Computed values

| Crystal | Symmetry | Functional | Remark | E_form [eV/atom] |
|---|---|---|---|---|
| Ag2GaAl2 | P2/m | GGA-PBEsol | - | 0.07 |
| Ca2Rh3As | R-3m | DFT-LDA | doubtful: it includes the strain energy of another functional's geometry | -0.69 |
| ScAgIn2 | Fm-3m | DFT-LDA | - | -0.27 |
| Na4IrO4 | C2/m | HSE06 hybrid DFT | - | -1.25 |